Calculated properties

DFT-r2SCAN predicts that hexagonal Ir₃Zn (space group P6₃/mmc) has a density of 18.92 g/cm³, an energy above competing phases of 191 meV/atom, a cohesive energy of 5.64 eV/atom and a states at Fermi level of 1.35 per eV per atom. r2SCAN+rVV10 predicts that rhombohedral YGaF₆ (space group R3̄) has a density of 4.15 g/cm³, an energy above competing phases of 61 meV/atom and a cohesive energy of 5.27 eV/atom. r2SCAN+rVV10 predicts that trigonal Na₃Dy₅Cl₁₈ (space group P3) has a density of 4.37 g/cm³ and an energy above competing phases of 12 meV/atom. DFT-PBE predicts that tetragonal La₂Ru (space group I4/mcm) has a density of 7.52 g/cm³, a cohesive energy of 5.24 eV/atom and a states at Fermi level of 1.26 per eV per atom. DFT-r2SCAN predicts that SmVO4 (space group I41/a) has a density of 5.91 g/cm³ and an energy above competing phases of 21 meV/atom. DFT-r2SCAN gives monoclinic Ba₂Pd₂P₂H (space group P2₁) a density of 5.93 g/cm³, a cohesive energy of 3.92 eV/atom and a states at Fermi level of 0.391 per eV per atom. DFT-r2SCAN gives CdTa(BF4)F6 (space group P21/c) a density of 4.80 g/cm³, an energy above competing phases of -8 meV/atom and a cohesive energy of 5.01 eV/atom. DFT-r2SCAN predicts that Ca2SnO4 (space group Pbam) has a density of 4.79 g/cm³, an energy above competing phases of -26 meV/atom and a cohesive energy of 5.42 eV/atom. r2SCAN+rVV10 predicts that tetragonal CaNi₂As₂ (space group I4/mmm) has a density of 6.33 g/cm³, an energy above competing phases of -24 meV/atom, a cohesive energy of 4.37 eV/atom and a states at Fermi level of 0.45 per eV per atom. r2SCAN+rVV10 predicts that hexagonal PdCuPb (space group P6₃/mmc) has a density of 12.32 g/cm³, an energy above competing phases of 200 meV/atom, a cohesive energy of 3.89 eV/atom and a states at Fermi level of 0.39 per eV per atom. r2SCAN+rVV10 predicts that tetragonal ThHgSn₄ (space group P4/mmm) has a density of 9.50 g/cm³, an energy above competing phases of 72 meV/atom, a cohesive energy of 3.74 eV/atom and a states at Fermi level of 0.44 per eV per atom. DFT-PBE predicts that C15 YRh₂ has a density of 9.11 g/cm³, an energy above competing phases of -84 meV/atom, a cohesive energy of 5.95 eV/atom and a states at Fermi level of 0.51 per eV per atom. DFT-r2SCAN gives RuAl3 (space group P63/mmc) a density of 4.96 g/cm³, an energy above competing phases of 14 meV/atom, a cohesive energy of 4.85 eV/atom and a states at Fermi level of 0.24 per eV per atom. r2SCAN+rVV10 gives rhombohedral RbLaSe₂ (space group R3̄m) a density of 4.72 g/cm³, an energy above competing phases of -141 meV/atom and a cohesive energy of 4.70 eV/atom. DFT-r2SCAN gives orthorhombic ZrGa₂ (space group Cmmm) a density of 7.21 g/cm³, an energy above competing phases of 6 meV/atom, a cohesive energy of 4.41 eV/atom and a states at Fermi level of 0.31 per eV per atom. DFT-r2SCAN predicts that monoclinic Pr₂ScPt₂ (space group C2/m) has a density of 9.57 g/cm³, an energy above competing phases of 1 meV/atom and a states at Fermi level of 0.78 per eV per atom. DFT-r2SCAN gives NaNiF3 (space group Cmcm) a density of 4.20 g/cm³, an energy above competing phases of 15 meV/atom and a cohesive energy of 4.23 eV/atom. r2SCAN+rVV10 gives Y2CuO2Br3 (space group Pm) a density of 5.04 g/cm³, an energy above competing phases of 65 meV/atom and a cohesive energy of 5.34 eV/atom. r2SCAN+rVV10 gives Ba2As (space group I4/mmm) a density of 5.22 g/cm³, an energy above competing phases of 65 meV/atom and a states at Fermi level of 0.52 per eV per atom. DFT-r2SCAN gives YIrSn (space group P-62m) a density of 10.49 g/cm³, an energy above competing phases of -75 meV/atom, a cohesive energy of 5.74 eV/atom and a states at Fermi level of 0.79 per eV per atom. Experimentally, Sc (P63/mmc) has a density of 3 g/cm³ (hcp) and a cohesive energy of 3.9 eV per atom (0 K). DFT-PBE predicts that hcp scandium has a density of 3.03 g/cm³, an energy above competing phases of 0 meV/atom, a cohesive energy of 4.12 eV/atom and a states at Fermi level of 2.09 per eV per atom. r2SCAN+rVV10 predicts that tetragonal Tl₃ICl₂ (space group P4/mmm) has a density of 7.41 g/cm³, an energy above competing phases of 20 meV/atom and a cohesive energy of 2.89 eV/atom. When K2Cr2O7 (P-1) is measured, the density is 2.7 g/cm³ (293 to 298 K). r2SCAN+U gives K2Cr2O7 (space group C2/c) a density of 2.75 g/cm³ and an energy above competing phases of -24 meV/atom. DFT-r2SCAN predicts that ZrTc2Sb (space group Fm-3m) has a density of 9.97 g/cm³, an energy above competing phases of 68 meV/atom, a cohesive energy of 5.52 eV/atom and a states at Fermi level of 0.69 per eV per atom.